r2SCAN+rVV10 predicts that a CoAl(001)/PbTiO₃(001)/CoAl(001) capacitor (P4mm film, Co-terminated electrodes) under short-circuit boundary conditions (TiO₂-terminated bottom, PbO-terminated top, 16 cation monolayers, CsCl-prototype CoAl electrodes strained to match the film, abrupt single-domain supercell, polarization pointing toward the top electrode, plane 1 at the interface the polarization points away from) (remark: not checked against measurements) has an out-of-plane polar cation–anion displacement in cation layer 13 of 0.27 Å, an out-of-plane polar cation–anion displacement in cation layer 14 of 0.33 Å, an out-of-plane polar cation–anion displacement in cation layer 15 of 0.30 Å and an out-of-plane polar cation–anion displacement in cation layer 16 of 0.04 Å.
r2SCAN+rVV10 predicts that the SrMoO₃(001)/PbTiO₃(001)/SrRuO₃(001) stack, listed top to bottom, with both electrodes SrO-terminated and tetragonal P4mm PbTiO₃, short-circuited (17 cation planes thick, ending in TiO2, cubic perovskite SrRuO3 and cubic perovskite SrMoO3 strained to fit the film, abrupt single-domain model, polarized away from the top interface, reached by spontaneous reversal from the opposite polarity, planes counted from the interface that the polarization points away from) (remark: not checked against measurements) has an out-of-plane polar cation–anion displacement in cation layer 13 of 0.25 Å, an out-of-plane polar cation–anion displacement in cation layer 14 of 0.31 Å, an out-of-plane polar cation–anion displacement in cation layer 15 of 0.24 Å, an out-of-plane polar cation–anion displacement in cation layer 16 of 0.30 Å and an out-of-plane polar cation–anion displacement in cation layer 17 of 0.19 Å.
r2SCAN+rVV10 gives tetragonal P4mm PbTiO₃ (001) grown on a SrO-terminated SrRuO₃(001) bottom electrode and capped with an Ag(001) top electrode, in short circuit (17 cation planes with TiO₂ terminal layers, cubic perovskite SrRuO₃ plus fcc Ag taking the film's in-plane lattice constant, abrupt single-domain, P down, numbering from the interface with negative polarization bound charge) (remark: not checked against measurements; the top electrode is strained by up to 5.0%) an out-of-plane polar cation–anion displacement in cation layer 13 of 0.25 Å, an out-of-plane polar cation–anion displacement in cation layer 14 of 0.31 Å, an out-of-plane polar cation–anion displacement in cation layer 15 of 0.23 Å, an out-of-plane polar cation–anion displacement in cation layer 16 of 0.28 Å and an out-of-plane polar cation–anion displacement in cation layer 17 of 0.18 Å.
r2SCAN+rVV10 gives a shorted capacitor of tetragonal (P4mm) PbTiO3 (001) on SrO-ended SrRuO3(001) and under Pd(001) (17 cation planes thick, ending in TiO2, cubic perovskite SrRuO3 and fcc Pd strained to fit the film, abrupt single-domain model, polarized toward the top interface, planes counted from the interface that the polarization points away from) (remark: not checked against measurements) an out-of-plane polar cation–anion displacement in cation layer 13 of 0.16 Å, an out-of-plane polar cation–anion displacement in cation layer 14 of 0.18 Å, an out-of-plane polar cation–anion displacement in cation layer 15 of 0.15 Å, an out-of-plane polar cation–anion displacement in cation layer 16 of 0.18 Å and an out-of-plane polar cation–anion displacement in cation layer 17 of 0.16 Å.